| Formula | Symmetry | System | Theory | Specific surface energy [J m-2] |
|---|---|---|---|---|
| orthorhombic GaTcSc | #74 | (011) slab | r2SCAN | 1.7 |
| cubic Cu3GdBa4O9 | #223 | (210) slab | r2SCAN | 1.1 |
| trigonal Ga2Au3Mg | #164 | (0001) slab | r2SCAN | 0.4 |
| monoclinic Ba(BrO3)2·H2O | #15 | (110) slab | r2SCAN | 0.3 |
| tetragonal BaLi2SiS4 | #121 | (110) slab | r2SCAN | 0.5 |
| orthorhombic Re3NbTa4 | #47 | (010) slab | r2SCAN | 3.1 |
| B2 ZnTi | - | (110) slab | r2SCAN | 2.1 |
| orthorhombic AlTi4N2 | #63 | (011) slab | r2SCAN | 2.1 |
| monoclinic SbAs3Te6 | #11 | (10-1) slab | r2SCAN+rVV10 | 0.3 |
| tetragonal Zr3Te2 | #139 | (001) slab | r2SCAN | 0.1 |
| rock-salt BaPo | - | (100) slab | r2SCAN | 0.3 |
| monoclinic NdP5 | #11 | (10-1) slab | r2SCAN | 0.8 |